Within rev-vdW-DF2, the Ta(CH3CH(CH2)CH3)I4 surface species on the Al-terminated (110) facet of Al3Ta (remark: some starts fell apart, so it may be short-lived) is found to have a shortest Ta–Al bond length between adsorbate and surface of 2.80 angstrom, a shortest Ta_ads–Ta_surf distance of 2.85 angstrom, a shortest C–Al bond length between adsorbate and surface of 2.07 angstrom, a shortest I–Al bond length between adsorbate and surface of 2.65 angstrom, a Ta-C bond length of the adsorbed species of 2.48 angstrom and a Ta-H bond length of the adsorbed species of 2.18 angstrom.

Within r²SCAN+rVV10, TaCl5 adsorbed at the bare (110) facet of RuAl (coverage 1.00 × 10¹⁴ cm⁻², molecular state) (remark: at best metastable, as a reacted form is lower in r2SCAN+rVV10) is found to have a shortest bond from adsorbate Ta to surface Al of 2.62 angstrom, a shortest bond from adsorbate Cl to surface Ru of 2.40 angstrom and a largest Δd(Ta-Cl) on adsorption of 0.156 angstrom.